DFT results

crystal	symmetry	case	theory	remark	result	measured
CMo2Ta	-	(11-20) film, about 8 Å thick, orientation given in the ordered crystal's axes, with tungsten in place of the outermost molybdenum	DFT (PBEsol)	-	N(E) within ~0.2 eV of EF 0.829 states/eV per atom	-
Nb6PtW	No. 139	(1 0 0) surface, thickness t = 6.9 Å	r2SCAN meta-GGA	-	N(E) within ~0.2 eV of EF 1.096 states/eV per atom	-
CoGe4Ir	No. 123	(1 0 1) surface, thickness t = 6.6 Å	BLYP	-	N(E) within ~0.2 eV of EF 0.547 states/eV per atom	-
AgF (argentous fluoride)	No. 194	-	DFT-LDA	-	N(E) within ~0.2 eV of EF 0.449 states/eV per atom; Fermi-surface average of vF 1.353 10⁵ m/s	-
Ir2Sc3Zn	No. 123	(1 0 1) surface, thickness t = 9.1 Å	DFT (PBEsol)	doubtful	N(E) within ~0.2 eV of EF 0.799 states/eV per atom	-
Ir5V	No. 65	(0 1 0) surface, thickness t = 11.4 Å	DFT (PBEsol)	-	N(E) within ~0.2 eV of EF 0.888 states/eV per atom	-
AlLaPtSi2	No. 107	-	rev-vdW-DF2	-	N(E) within ~0.2 eV of EF 0.358 states/eV per atom	-
C11b PdTi2	-	(1 0 1) surface, thickness t = 5.9 Å	HSE06 hybrid DFT	-	N(E) within ~0.2 eV of EF 0.828 states/eV per atom	-
Ru2Si2U	No. 139	-	r2SCAN meta-GGA	not the ground state	N(E) within ~0.2 eV of EF 0.520 states/eV per atom; spin polarization near EF 13.05 %; largest atomic spin magnetic moment 2.257 μB	ordered moment 0.03 μB (for U, low temperature ordered moment)
Co6Ge6Sc	No. 191	(10-11) surface, thickness t = 7.5 Å	HISS	-	N(E) within ~0.2 eV of EF 0.376 states/eV per atom	-
CoGeZr2	No. 11	(0 0 1) surface, thickness t = 20.6 Å	SOGGA	-	N(E) within ~0.2 eV of EF 0.955 states/eV per atom	-
Al2Cu4Ni	No. 160	(11-20) surface, thickness t = 6.6 Å	DFT (PBEsol)	-	N(E) within ~0.2 eV of EF 0.464 states/eV per atom	-